DFT results

wet-etch step in which aqueous HF$_2$⁻ breaks the Sn-O bond of the SnO$_2$ cluster model Sn(OH)$_2$F-OSn(OH)$_3$, 3 added explicit waters, c(etchant) = 1 mol/L, via initial addition of the new group to the metal; PBE0-D3(BJ)/SMD//B3LYP-D4 (remark: this method missed its lab check; includes the metal's uptake of water; the metal may hold too few waters; forms with a further bridge, which can be much lower, were left out); G(reactant complex) − G(separated reactants) at 25 °C: -88.4 kJ mol⁻¹; Gibbs free energy of the first transition state (Sn-F bond formation and H transfer) relative to the separated reactants at 25 °C: -68.3 kJ mol⁻¹; ΔG of the first intermediate (bond unbroken, new non-aqua ligand on the metal) vs. separated reactants at 25 °C: -112.9 kJ mol⁻¹; relative Gibbs energy of TS2 (Sn-F formation and H transfer, 25 °C, separated reactants = 0): -74.5 kJ mol⁻¹; Gibbs energy of the 2nd intermediate with respect to the infinitely separated reactants at 25 °C (bond retained, new group other than water coordinated to the metal): -148.0 kJ mol⁻¹; Gibbs energy of the third transition state relative to the separated reactants (Sn-O forms and Sn-O breaks, 25 °C): -63.0 kJ/mol
the aqueous cleavage of the Si-H bond of SiH(SiH3)(OH)-H (a cluster model of silicon) by water, 3 further explicit waters, in pure water, associative path; PBE0-D3(BJ)/SMD//B3LYP-D4 (remark: this method missed its lab check); G(reactant complex) − G(separated reactants) at 25 °C: 10.7 kJ mol⁻¹; ΔG$_{IM}$ relative to the sum of the isolated reactants (adduct intermediate, T = 25 °C): 85.2 kJ mol⁻¹; ΔG(TS2, Si–H cleavage + H transfer) vs. separated reactants at 25 °C: 90.9 kJ mol⁻¹; ΔG of the product complex vs. separated reactants (25 °C): -65.9 kJ mol⁻¹
the aqueous cleavage of the Ge-O bond of Ge(GeH3)3-OGeH3 (a cluster model of germanium's native oxide) by F⁻, 3 further explicit waters, etchant at 1 mol/L, associative path; ωB97M-V/C-PCM//B3LYP-D4 (remark: this method missed its lab check); G(reactant complex) − G(separated reactants) at 25 °C: 39.8 kJ mol⁻¹; ΔG$_{IM}$ relative to the sum of the isolated reactants (adduct intermediate, T = 25 °C): 38.1 kJ mol⁻¹; ΔG of the product complex vs. separated reactants (25 °C): 49.4 kJ mol⁻¹
the aqueous cleavage of the Si-O bond of Si(CH3)3-OSi(OH)3 (a cluster model of a silylated oxide or low-k film) by two HF, 3 further explicit waters, etchant at 1 mol/L, its parts already together, direct path with no adduct; r2SCAN-D4/SMD//B3LYP-D4 (remark: this method missed its lab check); G(reactant complex) − G(separated reactants) at 25 °C: 12.9 kJ mol⁻¹